{"compound": "C₁₃H₁₀CrO₅S", "space_group": "P-1, triclinic", "method": "r2SCAN+rVV10 shifted to the HSE06 gap", "static index of refraction (electronic only)": 1.94, "ε∞": 3.76, "real refractive index (589 nm)": 2.05, "long-wavelength birefringence": 0.268, "birefringence at 589 nm": 0.373, "direct absorption onset at α = 1 μm⁻¹ [eV]": 2.90}
{"compound": "La3GaO", "space_group": "P4/mmm", "method": "r²SCAN", "worst-axis ρ0λ [×10⁻¹⁶ Ω m²]": 21.4}
{"compound": "CuP (copper phosphide)", "space_group": "Cmcm, orthorhombic", "method": "r²SCAN", "electric field gradient Vzz at Cu [×10²¹ V/m²]": -3.75, "EFG asymmetry parameter η at the Cu site": 0.93, "absolute value of the nuclear quadrupole coupling constant of copper [MHz]": 19.9, "highest-frequency Cu NQR line [MHz]": 11.3, "electric field gradient Vzz at P [×10²¹ V/m²]": -8.35, "EFG asymmetry parameter η at the P site": 0.09}
{"compound": "Ru-W-Ga compound Ru₂WGa", "space_group": "Fm-3m, cubic", "method": "r²SCAN", "shortest Ru–Ga bond length [Å]": 2.64, "shortest Ru–W bond length [Å]": 2.64}